First-principles data

Compound; Symmetry; Case; Theory; Result
CuInGeSe₄; I4̄, #82; hole transport; HSE06 with spin–orbit coupling; "Seebeck coefficient at 300 K (doping 1e+18 per cm³) 445 μV/K; Seebeck coefficient at 300 K (doping 1e+19 per cm³) 265 μV/K; Seebeck coefficient at 300 K (doping 1e+20 per cm³) 147 μV/K; Seebeck coefficient at 300 K (doping 1e+21 per cm³) 71 μV/K"
perovskite potassium magnesium trifluoride; Pm3̄m, #221; conduction electrons; HSE06 with spin–orbit coupling; "Seebeck coefficient at 300 K (doping 1e+18 per cm³) -408 μV/K; Seebeck coefficient at 300 K (doping 1e+19 per cm³) -217 μV/K; Seebeck coefficient at 300 K (doping 1e+20 per cm³) -70 μV/K"
Y6SeO12; R-3; electrons; HSE06 with spin–orbit coupling; "Seebeck coefficient at 300 K (doping 1e+18 per cm³) -488 μV/K; Seebeck coefficient at 300 K (doping 1e+19 per cm³) -293 μV/K; Seebeck coefficient at 300 K (doping 1e+20 per cm³) -122 μV/K; Seebeck coefficient at 300 K (doping 1e+21 per cm³) -35 μV/K"
MgSn₂O₃; Pnma, #62; conduction electrons; r2SCAN with spin–orbit coupling; "Seebeck coefficient at 300 K (doping 1e+18 per cm³) -441 μV/K; Seebeck coefficient at 300 K (doping 1e+19 per cm³) -248 μV/K; Seebeck coefficient at 300 K (doping 1e+20 per cm³) -91 μV/K; Seebeck coefficient at 300 K (doping 1e+21 per cm³) -45 μV/K"